Computed values

With GGA-PBEsol, we obtain for AlGa₆BeCu₈Sc₈Li₇ (R3m) a shear modulus of 54 GPa and a Young's modulus of 133 GPa. With r2SCAN meta-GGA, we obtain for Al₃Be₆MgCa₂P₉ (P6₃) a shear modulus of 53 GPa and a Young's modulus of 129 GPa. With r2SCAN meta-GGA, we obtain for BeZnLi₄O₄ (I-42m) a shear modulus of 79 GPa and a Young's modulus of 195 GPa. With r2SCAN meta-GGA, we obtain for GaBiO₃ (R3c) a shear modulus of 39 GPa and a Young's modulus of 106 GPa. With r2SCAN meta-GGA, we obtain for FeNb₂ (Cmmm) a shear modulus of 68 GPa and a Young's modulus of 179 GPa. Calculations on As₉F (R3) with r2SCAN+rVV10 yield a shear modulus of 10 GPa and a Young's modulus of 25 GPa. Calculations on MnCoZn₂O₄ (Pm) with r2SCAN+U yield a shear modulus of 35 GPa and a Young's modulus of 96 GPa. With r2SCAN meta-GGA, we obtain for AgPd₆Mg₂ (P4₂/mnm) a shear modulus of 49 GPa and a Young's modulus of 131 GPa. With r2SCAN meta-GGA, we obtain for TaNS (Pmmn) a shear modulus of 32 GPa and a Young's modulus of 79 GPa. Calculations on SrCaAu2As2 (P-6m2) with r2SCAN+rVV10 yield a shear modulus of 36 GPa and a Young's modulus of 93 GPa. Calculations on GaTi₃O (Cmcm) with r2SCAN meta-GGA yield a shear modulus of 82 GPa and a Young's modulus of 211 GPa. Calculations on Y₂CaPo₄ (P2/m) with r2SCAN+rVV10 yield a shear modulus of 22 GPa and a Young's modulus of 54 GPa. Calculations on K₃SbTe₄ (I-43m) with r2SCAN+rVV10 yield a shear modulus of 4 GPa and a Young's modulus of 12 GPa. Calculations on K₂SiB₆As (R-3m) with r2SCAN meta-GGA yield a shear modulus of 41.3 GPa and a Young's modulus of 99.8 GPa. With r2SCAN meta-GGA, we obtain for ZnAu₂Sc (Fm-3m) a shear modulus of 20.7 GPa and a Young's modulus of 59 GPa. Calculations on MoCr3H4 (P63/mmc) with GGA-PBEsol yield a shear modulus of 162 GPa and a Young's modulus of 404 GPa. With r2SCAN+rVV10, we obtain for InZn₂AgSe₄ (P-3m1) a shear modulus of 16 GPa and a Young's modulus of 44 GPa. With r2SCAN meta-GGA, we obtain for Au₃CuCs₄Ge₄S₁₆ (Cmmm) a shear modulus of 5 GPa and a Young's modulus of 13 GPa. Calculations on W19MoSi4 (P4/mmm) with GGA-PBEsol yield a shear modulus of 164.8 GPa and a Young's modulus of 418 GPa. With r2SCAN+rVV10, we obtain for K₂TeSe₃ (P2₁/c) a shear modulus of 9 GPa and a Young's modulus of 22 GPa. With r2SCAN meta-GGA, we obtain for ThN (Pm-3m) a shear modulus of 91 GPa and a Young's modulus of 232 GPa. Calculations on Nb3Mn3AlSi2 (P-62m) with r2SCAN meta-GGA yield a shear modulus of 89 GPa and a Young's modulus of 223 GPa. Calculations on IrCoMnSi (P4/nmm) with r2SCAN meta-GGA yield a shear modulus of 120 GPa and a Young's modulus of 310 GPa. With r2SCAN meta-GGA, we obtain for TcCaSiO₅ (C2/c) a shear modulus of 59 GPa and a Young's modulus of 153 GPa. With r2SCAN meta-GGA, we obtain for CsMgCl₃·6H₂O (C2/c) a shear modulus of 9 GPa and a Young's modulus of 22 GPa. With r2SCAN+U, we obtain for Ti₃O₄ (P4₂/mnm) a shear modulus of 85 GPa and a Young's modulus of 217 GPa. With r2SCAN meta-GGA, we obtain for Fe₃AcSrO₇ (P2₁) a shear modulus of 37 GPa and a Young's modulus of 98 GPa. Calculations on Co₂Fe₃Y (P6/mmm) with r2SCAN meta-GGA yield a shear modulus of 65 GPa and a Young's modulus of 168 GPa. With r2SCAN+U+rVV10, we obtain for Fe₂OCl₄ (Cmc2₁) a shear modulus of 11 GPa and a Young's modulus of 28 GPa. With r2SCAN meta-GGA, we obtain for Co₁₂Fe₂P₇ (P-6) a shear modulus of 79 GPa and a Young's modulus of 211 GPa. Calculations on AlBe₇La₈Ge₄Si₄ (P6₃mc) with r2SCAN meta-GGA yield a shear modulus of 67.6 GPa and a Young's modulus of 159 GPa. Calculations on Mo2CrB2 (P4/mbm) with r2SCAN meta-GGA yield a shear modulus of 199 GPa and a Young's modulus of 482 GPa.